Simulation summary

Formula, System, Method, Remark, ²H quadrupole coupling constant C_Q [MHz], EFG asymmetry parameter η
amorphous In-Zn-O with In:Zn = 5:1, "H atom (of a hydroxyl; nearest O at 1.000 and 1.56 Å; its O has In at 2.14 Å (which has 5 O), In at 2.15 Å (6 O)) at interstitial H (charge -1; as a hydroxyl; nearest metals In at 2.6 Å, In at 2.7 Å, In at 2.7 Å, In at 3.0 Å and In at 3.1 Å)", LAK on r²SCAN geometries, "such values missed their lab check, which had only other elements; a learned potential made the glass; it may ionize in a larger cell; metals trap two of the electrons, and in HSE06 such forms are almost never as stable as charge +1; includes a lasting rearrangement of the glass", 0.185, 0.09
low-density a-InGaZnO4 (ρ = 5.24 g/cm³), "H atom (neighbours Ga at 1.52 Å (which has 3 O), Zn at 1.94 Å (4 O); nearest O at 2.05 and 2.73 Å) at an O vacancy with one H 3.1 Å away (charge -1; as H on metal; the missing O was bonded to 1 In, 2 Ga and 1 Zn; the metals nearest to the vacant site are Zn at 1.6 Å, In at 2.0 Å, Ga at 2.3 Å, In at 3.2 Å and Ga at 3.4 Å)", HSE06 on r²SCAN geometries, "such values missed their lab check, which had only other elements; a learned potential made the glass; it may ionize in a larger cell; metals trap two of the electrons, and in HSE06 such forms are almost never as stable as charge +1", 0.085, 0.21
am-Ga2O3, "H atom (neighbours Ga at 1.56 Å (which has 4 O); nearest O at 2.52 and 2.63 Å) at an O vacancy with one H 3.0 Å away (charge -1; as H on metal; the missing O was bonded to 3 Ga; the metals nearest to the vacant site are Ga at 1.0 Å, Ga at 1.8 Å, Ga at 2.5 Å, Ga at 3.0 Å and Ga at 3.2 Å)", r²SCAN, "such values missed their lab check, which had only other elements; a learned potential made the glass; metals trap two of the electrons; includes a lasting rearrangement of the glass", 0.072, 0.09
amorphous In-Ga-O with In:Ga = 1:5, "H atom (neighbours Ga at 1.62 Å (which has 4 O), Ga at 1.89 Å (4 O); nearest O at 2.48 and 2.63 Å) at an O vacancy with one H 3.2 Å away (charge -1; as H on metal; the missing O was bonded to 3 Ga; the metals nearest to the vacant site are Ga at 1.6 Å, In at 1.8 Å, Ga at 2.1 Å, Ga at 3.1 Å and Ga at 3.4 Å)", LAK on r²SCAN geometries, "such values missed their lab check, which had only other elements; a learned potential made the glass; metals trap two of the electrons, and in HSE06 such forms are almost never as stable as charge +1", 0.093, 0.03
amorphous Ga-Zn-O with Ga:Zn = 1:1, "H atom (neighbours Ga at 1.69 Å (which has 2 O), Zn at 1.90 Å (3 O), Zn at 1.90 Å (4 O); nearest O at 2.47 and 2.55 Å) at an O vacancy holding one H (charge -1; as H on metal; the missing O was bonded to 2 Ga and 2 Zn; nearest metals Ga at 1.1 Å, Ga at 1.7 Å, Zn at 2.3 Å, Zn at 2.4 Å and Zn at 3.5 Å)", LAK on r²SCAN geometries, "such values missed their lab check, which had only other elements; a learned potential made the glass; metals trap two of the electrons", 0.047, 0.59
a-InGaZnO (In:Ga:Zn = 10:1:1), "H atom (neighbours Zn at 1.54 Å (which has 3 O), Ga at 1.83 Å (4 O); nearest O at 2.22 and 2.55 Å) at an O vacancy with one H 3.3 Å away (charge -1; as H on metal; the missing O was bonded to 2 Ga and 1 Zn; the metals nearest to the vacant site are Ga at 1.6 Å, In at 2.0 Å, Ga at 2.2 Å, Zn at 3.3 Å and In at 3.7 Å)", LAK on r²SCAN geometries, "such values missed their lab check, which had only other elements; a learned potential made the glass; it may ionize in a larger cell; metals trap two of the electrons, and in HSE06 such forms are almost never as stable as charge +1; includes a lasting rearrangement of the glass", 0.087, 0.28
amorphous In-Ga-Zn oxide (In:Ga:Zn = 4:1:1), "H atom (neighbours In at 1.94 Å (which has 5 O), In at 2.01 Å (5 O); nearest O at 2.73 and 2.77 Å) at an O vacancy holding one H (charge +1; as H on metal; the missing O was bonded to 4 In; nearest metals In at 2.1 Å, In at 2.3 Å, In at 2.5 Å, In at 2.6 Å and Ga at 3.3 Å)", HSE06 on r²SCAN geometries, "such values missed their lab check, which had only other elements; a learned potential made the glass", -0.028, 0.69
a-InGaZnO (In:Ga:Zn = 2:3:1), "H atom (neighbours In at 1.85 Å (which has 4 O), In at 1.91 Å (4 O); nearest O at 2.48 and 2.73 Å; H at 2.15 Å) at an O vacancy holding two H (charge 0; as two H on metals; the missing O was bonded to 1 In and 2 Ga; nearest metals Ga at 2.0 Å, In at 2.1 Å, Ga at 2.5 Å, In at 3.0 Å and Ga at 3.4 Å)", r²SCAN, "such values missed their lab check, which had only other elements; a learned potential made the glass", 0.048, 0.61
amorphous In-Ga-O with In:Ga = 3:1, "H atom (neighbours In at 1.97 Å (which has 5 O), In at 2.00 Å (5 O); nearest O at 2.77 and 2.78 Å) at an O vacancy holding one H (charge +1; as H on metal; the missing O was bonded to 3 In; nearest metals In at 2.2 Å, In at 2.5 Å, In at 2.6 Å, In at 2.8 Å and Ga at 3.0 Å)", LAK on r²SCAN geometries, "such values missed their lab check, which had only other elements; a learned potential made the glass", 0.038, 0.36
amorphous In-Ga-O with In:Ga = 2:1, "H atom (of a hydroxyl; nearest O at 0.982 and 1.83 Å; its O has In at 2.10 Å (which has 6 O), In at 2.12 Å (6 O)) at interstitial H (charge +1; as a hydroxyl; nearest metals In at 2.5 Å, In at 2.5 Å, In at 2.6 Å, In at 2.9 Å and Ga at 3.0 Å)", LAK on r²SCAN geometries, "such values missed their lab check, which had only other elements; a learned potential made the glass", 0.235, 0.07
a-InGaZnO (In:Ga:Zn = 2:1:3), "H atom (neighbours Zn at 1.60 Å (which has 3 O), Zn at 1.87 Å (4 O); nearest O at 2.43 and 2.51 Å) at an O vacancy holding two H (charge 0; as two H on metals; the missing O was bonded to 2 In and 2 Zn; nearest metals In at 2.2 Å, In at 2.2 Å, Zn at 2.4 Å, Zn at 3.1 Å and Zn at 3.1 Å)", LAK on r²SCAN geometries, "such values missed their lab check, which had only other elements; a learned potential made the glass", 0.052, 0.55
amorphous Ga-Zn-O with Ga:Zn = 5:1, "H atom (of a hydroxyl; nearest O at 0.977 and 1.81 Å; its O has Ga at 1.91 Å (which has 5 O), Zn at 1.91 Å (4 O)) at interstitial H (charge -1; as a hydroxyl; nearest metals Ga at 2.3 Å, Zn at 2.4 Å, Ga at 2.6 Å, Ga at 3.1 Å and Zn at 3.2 Å)", r²SCAN, "such values missed their lab check, which had only other elements; a learned potential made the glass; metals trap two of the electrons", 0.252, 0.13
a-InGaZnO (In:Ga:Zn = 1:4:1), "H atom (neighbours Ga at 1.63 Å (which has 5 O), Ga at 1.65 Å (5 O); nearest O at 2.34 and 2.41 Å) at interstitial H (charge -1; as H on metal; nearest metals Ga at 1.6 Å, Ga at 1.6 Å, Ga at 2.5 Å, Ga at 3.1 Å and Ga at 3.3 Å)", r²SCAN, "such values missed their lab check, which had only other elements; a learned potential made the glass; usually not the lowest form at this charge; includes a lasting rearrangement of the glass", 0.116, 0.11
amorphous In-Zn-O with In:Zn = 1:2, "H atom (neighbours Zn at 1.68 Å (which has 3 O), In at 1.87 Å (4 O), Zn at 1.97 Å (4 O); nearest O at 2.46 and 2.52 Å) at an O vacancy holding one H (charge +1; as H on metal; the missing O was bonded to 1 In and 3 Zn; nearest metals Zn at 1.7 Å, In at 1.9 Å, Zn at 2.2 Å, Zn at 2.7 Å and In at 3.3 Å)", HSE06 on r²SCAN geometries, "such values missed their lab check, which had only other elements; a learned potential made the glass; the sign means little, as η is near 1", -0.052, 0.96
a-InGaZnO (In:Ga:Zn = 2:1:2), "H atom (neighbours In at 1.90 Å (which has 5 O); nearest O at 2.28 and 2.56 Å; H at 1.264 Å) at two interstitial H from a split H2 (charge 0; as one H on metal and a hydroxyl; the metals nearest to either H are In at 1.9 Å, Zn at 2.4 Å, Zn at 2.4 Å, Zn at 2.5 Å and Zn at 2.5 Å)", r²SCAN, "such values missed their lab check, which had only other elements; a learned potential made the glass", 0.036, 0.73
amorphous In-Zn-O with In:Zn = 1:3, "H atom (neighbours Zn at 1.76 Å (which has 3 O), Zn at 1.80 Å (3 O), Zn at 1.91 Å (3 O); nearest O at 2.77 and 2.84 Å) at an O vacancy holding two H (charge +2; as one H on metal and a hydroxyl; the missing O was bonded to 4 Zn; nearest metals Zn at 1.9 Å, Zn at 1.9 Å, Zn at 2.1 Å, Zn at 3.2 Å and Zn at 3.4 Å)", LAK on r²SCAN geometries, "such values missed their lab check, which had only other elements; a learned potential made the glass", -0.038, 0.56
a-InGaZnO (In:Ga:Zn = 5:1:3), "H atom (of a hydroxyl; nearest O at 0.987 and 1.89 Å; its O has Zn at 2.06 Å (which has 4 O), Zn at 2.09 Å (4 O), In at 2.27 Å (4 O)) at an O vacancy holding two H (charge +2; as one H on metal and a hydroxyl; the missing O was bonded to 2 In, 1 Ga and 1 Zn; nearest metals In at 2.2 Å, Zn at 2.2 Å, In at 2.3 Å, Ga at 2.3 Å and In at 3.4 Å)", r²SCAN, "such values missed their lab check, which had only other elements; a learned potential made the glass", 0.234, 0.02
amorphous Ga-Zn-O with Ga:Zn = 1:5, "H atom (neighbours Zn at 1.56 Å (which has 3 O); nearest O at 2.68 and 2.76 Å) at interstitial H (charge -1; as H on metal; nearest metals Zn at 1.6 Å, Ga at 2.6 Å, Zn at 2.7 Å, Zn at 3.0 Å and Ga at 3.0 Å)", r²SCAN, "such values missed their lab check, which had only other elements; a learned potential made the glass; usually not the lowest form at this charge; includes a lasting rearrangement of the glass", 0.065, 0.07
amorphous In-Ga-Zn oxide (In:Ga:Zn = 5:1:6), "H atom (of a hydroxyl; nearest O at 0.979 and 1.81 Å; its O has Zn at 1.94 Å (which has 4 O), In at 2.13 Å (3 O)) at interstitial H (charge -1; as a hydroxyl; nearest metals Zn at 2.6 Å, In at 2.7 Å, Ga at 2.8 Å, Zn at 2.8 Å and In at 2.8 Å)", LAK on r²SCAN geometries, "such values missed their lab check, which had only other elements; a learned potential made the glass; it may ionize in a larger cell; metals trap two of the electrons, and in HSE06 such forms are almost never as stable as charge +1", 0.247, 0.09
a-InGaZnO (In:Ga:Zn = 1:1:4), "H atom (neighbours In at 1.78 Å (which has 4 O), In at 2.10 Å (4 O), Zn at 2.19 Å (4 O); nearest O at 2.28 and 2.66 Å) at an O vacancy holding two H (charge 0; as two H on metals; the missing O was bonded to 1 In, 1 Ga and 2 Zn; nearest metals Ga at 1.8 Å, Zn at 2.1 Å, In at 2.4 Å, Zn at 2.6 Å and Ga at 3.3 Å)", HSE06 on r²SCAN geometries, "such values missed their lab check, which had only other elements; a learned potential made the glass", 0.048, 0.59
amorphous In-Ga-O with In:Ga = 1:1, "H atom (neighbours Ga at 1.66 Å (which has 4 O), In at 2.28 Å (5 O); nearest O at 2.55 and 2.75 Å) at an O vacancy holding one H (charge +1; as H on metal; the missing O was bonded to 2 In and 1 Ga; nearest metals Ga at 1.7 Å, In at 2.2 Å, In at 2.3 Å, In at 3.6 Å and In at 3.7 Å)", r²SCAN, "such values missed their lab check, which had only other elements; a learned potential made the glass", 0.053, 0.15
amorphous Ga-Zn-O with Ga:Zn = 2:1, "H atom (neighbours Ga at 1.55 Å (which has 3 O); nearest O at 2.37 and 2.57 Å) at interstitial H (charge -1; as H on metal; nearest metals Ga at 1.5 Å, Ga at 2.5 Å, Ga at 2.8 Å, Ga at 3.0 Å and Ga at 3.1 Å)", HSE06 on r²SCAN geometries, "such values missed their lab check, which had only other elements; a learned potential made the glass; usually not the lowest form at this charge", 0.081, 0.05
amorphous In-Ga-Zn oxide (In:Ga:Zn = 1:2:1), "H atom (of a hydroxyl; nearest O at 0.972 and 2.23 Å; its O has Ga at 1.88 Å (which has 4 O), Ga at 2.04 Å (3 O)) at interstitial H (charge -1; as a hydroxyl; nearest metals Ga at 2.4 Å, Ga at 2.5 Å, In at 3.1 Å, Ga at 3.3 Å and Ga at 3.3 Å)", LAK on r²SCAN geometries, "such values missed their lab check, which had only other elements; a learned potential made the glass; metals trap two of the electrons, and in HSE06 such forms are almost never as stable as charge +1; includes a lasting rearrangement of the glass", 0.282, 0.04
amorphous In-Zn-O with In:Zn = 2:1, "H atom (neighbours In at 1.87 Å (which has 5 O), In at 1.92 Å (4 O); nearest O at 2.59 and 2.59 Å) at interstitial H (charge -1; as H on metal; nearest metals In at 1.9 Å, In at 1.9 Å, In at 2.5 Å, In at 3.1 Å and In at 3.4 Å)", HSE06 on r²SCAN geometries, "such values missed their lab check, which had only other elements; a learned potential made the glass; the structure isn't a minimum in HSE06; usually not the lowest form at this charge; includes a lasting rearrangement of the glass", -0.038, 0.79
amorphous In-Zn-O with In:Zn = 1:1, "H atom (of a hydroxyl; nearest O at 0.975 and 2.12 Å; its O has In at 2.13 Å (which has 6 O), In at 2.24 Å (6 O)) at interstitial H (charge +1; as a hydroxyl; nearest metals In at 2.6 Å, In at 2.6 Å, In at 2.8 Å, Zn at 2.9 Å and Zn at 3.1 Å)", r²SCAN, "such values missed their lab check, which had only other elements; a learned potential made the glass", 0.269, 0.04
am-In2O3, "H atom (neighbours In at 1.89 Å (which has 5 O), In at 2.13 Å (4 O); nearest O at 2.49 and 2.53 Å; H at 1.60 Å) at two interstitial H from a split H2 (charge 0; as one H on metal and a hydroxyl; the metals nearest to either H are In at 1.9 Å, In at 2.1 Å, In at 2.6 Å, In at 2.6 Å and In at 3.1 Å)", HSE06 on r²SCAN geometries, "such values missed their lab check, which had only other elements; a learned potential made the glass; includes a lasting rearrangement of the glass; the sign means little, as η is near 1", -0.030, 0.94
a-InGaZnO (In:Ga:Zn = 1:3:6), "H atom (neighbours Zn at 1.67 Å (which has 3 O), In at 1.90 Å (3 O); nearest O at 2.52 and 2.60 Å) at an O vacancy with one H 2.4 Å away (charge -1; as H on metal; the missing O was bonded to 2 In, 1 Ga and 1 Zn; the metals nearest to the vacant site are In at 1.7 Å, Ga at 1.9 Å, Zn at 2.3 Å, In at 2.6 Å and Zn at 3.4 Å)", r²SCAN, "such values missed their lab check, which had only other elements; a learned potential made the glass; it may ionize in a larger cell; metals trap two of the electrons, and in HSE06 such forms are almost never as stable as charge +1", 0.068, 0.19
a-InGaZnO (In:Ga:Zn = 3:2:1), "H atom (of a hydroxyl; nearest O at 0.974 and 2.04 Å; its O has Ga at 2.04 Å (which has 5 O), Zn at 2.19 Å (5 O), In at 2.21 Å (7 O)) at interstitial H (charge +1; as a hydroxyl; nearest metals Zn at 2.3 Å, Ga at 2.4 Å, In at 2.6 Å, Ga at 3.0 Å and In at 3.0 Å)", LAK on r²SCAN geometries, "such values missed their lab check, which had only other elements; a learned potential made the glass", 0.270, 0.06
amorphous In-Ga-Zn oxide (In:Ga:Zn = 4:2:3), "H atom (of a hydroxyl; nearest O at 0.978 and 2.08 Å; its O has In at 2.15 Å (which has 5 O), In at 2.34 Å (6 O), In at 2.52 Å (5 O)) at interstitial H (charge +1; as a hydroxyl; nearest metals In at 2.6 Å, In at 2.7 Å, In at 2.8 Å, In at 2.9 Å and Ga at 3.1 Å)", r²SCAN, "such values missed their lab check, which had only other elements; a learned potential made the glass", 0.260, 0.06
a-InGaZnO (In:Ga:Zn = 1:3:2), "H atom (of a hydroxyl; nearest O at 0.986 and 1.76 Å; its O has In at 2.09 Å (which has 5 O), In at 2.16 Å (6 O)) at interstitial H (charge +1; as a hydroxyl; nearest metals Ga at 2.4 Å, In at 2.5 Å, In at 2.5 Å, Zn at 2.7 Å and Ga at 2.9 Å)", LAK on r²SCAN geometries, "such values missed their lab check, which had only other elements; a learned potential made the glass", 0.223, 0.12
amorphous In-Ga-O with In:Ga = 1:2, "H atom (neighbours Ga at 1.55 Å (which has 4 O); nearest O at 2.75 and 2.82 Å; H at 2.13 Å) at an O vacancy holding two H (charge +2; as one H on metal and a hydroxyl; the missing O was bonded to 2 In and 1 Ga; nearest metals Ga at 1.9 Å, In at 2.7 Å, Ga at 3.0 Å, Ga at 3.2 Å and In at 3.4 Å)", HSE06 on r²SCAN geometries, "such values missed their lab check, which had only other elements; a learned potential made the glass", 0.075, 0.04
amorphous In-Zn oxide (In:Zn = 1:5), "H atom (neighbours Zn at 1.58 Å (which has 3 O), Zn at 1.81 Å (4 O), Zn at 2.16 Å (4 O); nearest O at 2.40 and 2.67 Å) at interstitial H (charge -1; as H on metal; nearest metals Zn at 1.6 Å, Zn at 1.8 Å, Zn at 2.2 Å, Zn at 3.3 Å and Zn at 3.3 Å)", HSE06 on r²SCAN geometries, "such values missed their lab check, which had only other elements; a learned potential made the glass; usually not the lowest form at this charge; includes a lasting rearrangement of the glass", 0.059, 0.61